DFT results

Calculations on Ta3W4 (R3) (+4.5% shear strain between [1-100] and [11-20]) with r²SCAN yield a density of states within about 0.2 eV of the Fermi level of 0.633 states/eV per atom.
Calculations on α-Zr (P63/mmc, hexagonal) (-3.6% biaxial strain parallel to (0001)) with PET-MAD-S 1.6 (machine-learned potential) yield a lowest optical phonon at the zone centre (negative if imaginary) of 77.99 cm⁻¹.
Calculations on Bi2AlFeO6 (R3) with mBJ (remark: not the ground state) yield a calculated band gap of 2.19 eV.
With MEAM (force field), we obtain for CrFeCoNi (Pmm2) (remark: without LO-TO splitting) a highest zone-center phonon of 264 cm⁻¹.